Computed values

Q: What does r2SCAN+D3(BJ) give for C$_7$H$_6$N$_4$Te (P$\bar{1}$) (remark: doubtful)?
A: The hole mass (harmonic mean over directions) is 2.813 m_e.